Q: What does DFT (r2SCAN) give for a Zn atom (neighbours O at 1.94, 1.95, 1.98 and 2.17 Å; nearest metal Ga at 3.01 Å; 5.29 Å from the defect) at an O vacancy holding one H (charge 0; as H on metal; the missing O was bonded to 2 Ga and 1 Zn; nearest metals Zn at 1.9 Å, Ga at 2.0 Å, Ga at 2.0 Å, Zn at 2.5 Å and Ga at 3.3 Å) in Ga-Zn-O in the amorphous phase (Ga:Zn at. ratio 1:2) (remark: not checked against measurements; a learned potential made the glass; it may ionize in a larger cell; the isotropic part lacks core polarization; this form is never the stable one in HSE06)?
A: The isotropic ⁶⁷Zn hyperfine coupling is 33.1 MHz, the principal ⁶⁷Zn hyperfine value (smallest in size) is 31.9 MHz, the principal ⁶⁷Zn hyperfine value (middle in size) is 32.8 MHz and the principal ⁶⁷Zn hyperfine value (largest in size) is 34.6 MHz.

Task: estimate the RPBE//rev-vdW-DF2 result for the step in which adsorbed AlH$_{2}$ and adsorbed CuCl react to give adsorbed AlH$_{2}$Cl and adsorbed Cu on Al-terminated θ-CuAl$_{2}$(001) (remark: this method puts whole depositions too far uphill; the surface itself rearranges).
Answer: reaction energy (each species adsorbed separately) 0.03 eV

Task: estimate the transition-state theory on r2SCAN+rVV10 result for the reaction Ru(tmm)(CO)3 → Ru(tmm)(CO)2* + CO (Ru(tmm)(CO)3 = tricarbonyl(trimethylenemethane)ruthenium) at a full inhibitor layer of ethanol (bound by EtOH + OH* → C2H5O* + H2O; 4.7 per nm²), less one molecule per cell, on amorphous Ta2O5 with 4.7 OH per nm² (1.27 nm² cell, gas at 10 Pa) (remark: not checked against measurements; a higher saddle may lie on the way; from a constrained structure, not a true saddle; one patch of a glass that a learned potential made; the constraint may raise the top; the slab has a lower form; with estimated vibrations).
Answer: log10 of the net rate per site in s⁻¹, ignoring competing reactions (150 °C) -34.7, log10 of the net rate per site in s⁻¹, ignoring competing reactions (250 °C) -28.2 and log10 of the net rate per site in s⁻¹, ignoring competing reactions (350 °C) -23.8

Q: What does PBE0-D3(BJ)//ωB97X-D3(BJ) give for the gas-phase dissociative ionization e⁻ + GaCl2(OMe) → GaCl(OMe) + Cl⁺ + 2 e⁻ (remark: not checked against measurements)?
A: The thermochemical threshold energy at 0 K is 17.11 eV.

Q: What does r2SCAN+rVV10 give for BF$_{3}$ adsorbed on α-cristobalite SiO$_{2}$(101) with a mixed termination of 2.4 trimethylsiloxy and 2.4 OH nm⁻² (0.61 intact molecules per nm²) (remark: distant slab atoms move, so it may depend on the cell's size; one of several forms of this termination)?
A: The net Bader charge on the adsorbate is -0.08 e and the vacuum level shift on adsorption is 0.33 eV.

Task: estimate the r2SCAN-D4/SMD//B3LYP-D4 with 12 explicit outer waters result for the reaction [Ru(NH$_{3}$)$_{5}$(H$_{2}$O)]³⁺ + NH$_{3}$ ⇌ [Ru(NH$_{3}$)$_{6}$]³⁺ + H$_{2}$O in aqueous solution (remark: the same calculation in ωB97M-V/SMD missed its lab check; the method's mean absolute error on like measurements is 1.9 log units).
Answer: log10 of the binding constant at 25 °C 4.6

Q: What does rev-vdW-DF2 give for the reaction MoH2Cp2* → MoH2(cyclo[CCHCHCHCH])(Cp)* + H* on Mo(110) precovered with 4.6 NH per nm² (periodic surface cell of 1.75 square nanometres) (remark: this method missed its lab check on clean surfaces' barriers)?
A: The activation barrier from the adsorbed reactant is 1.11 eV and the energy of the transition state relative to the gas-phase reactant is -2.74 eV.

Q: What does r2SCAN+rVV10 give for oxygen vacancy (V_O) close to the interface between amorphous Al$_{2}$O$_{3}$ and amorphous InGa$_{3}$Zn$_{2}$O$_{8}$ (2.6 Å into the amorphous InGa3Zn2O8 from interface 1, total charge 0, reaction: the O vacancy + H2 → 2 H on its cations) (remark: one path at one site in one model; not checked against measurements)?
A: The energy of the initial state relative to the neutral site alone and H2 in the gas is 0.24 eV, the energy of the transition state relative to the neutral site alone and H2 in the gas is 1.29 eV and the energy of the final state relative to the neutral site alone and H2 in the gas is 0.14 eV.

Task: estimate the PBEsol ΔSCF on r2SCAN geometries result for the H$_\text{i}$ defect in β-silicon nitride (charge +1, atom: Si with 4 N at 1.71 to 1.83 Å, 2.2 Å from the defect) (remark: such values missed their lab check; the frozen core may make Si's shifts 10 to 20% too large).
Answer: core-level Si 2p binding-energy shift (relative to the perfect crystal) 0.87 eV

Task: estimate the r2SCAN+rVV10//rev-vdW-DF2 result for the reaction CH3CH* → CH3C* + H* on Pt(111) (remark: the same calculation in rev-vdW-DF2 missed its lab check).
Answer: activation barrier from the adsorbed reactant 0.11 eV

Task: estimate the ωB97M-V//ωB97X-D3(BJ) result for the gas-phase dissociative electron attachment e⁻ + BMe2I → BMeI⁻ + CH3 (remark: not checked against measurements).
Answer: thermochemical threshold energy at 0 K 3.42 eV

Q: What does transition-state theory on r2SCAN-D4//PBE0-D3(BJ) give for the gas-phase reaction Ta(NEt2)5 + NH3 → Ta(NH2)(NEt2)4 + HNEt2 (remark: not checked against measurements; the barrier from the reactants' complex may be much higher)?
A: The log10 of the rate per molecule in s⁻¹ under 100 Pa of the co-reactant (200 °C) is -2.2, the log10 of the rate per molecule in s⁻¹ under 100 Pa of the co-reactant (300 °C) is -1.5 and the log10 of the rate per molecule in s⁻¹ under 100 Pa of the co-reactant (400 °C) is -1.0.